Ta segregated at the fcc Cu Σ5 (310)[001] symmetric tilt GB, 1.24 solute atoms per nm² by r2SCAN (remark: this method missed its lab check) -> impurity segregation energy at its preferred segregation site, relative to its preferred site in bulk copper (negative if bound) -1.10 eV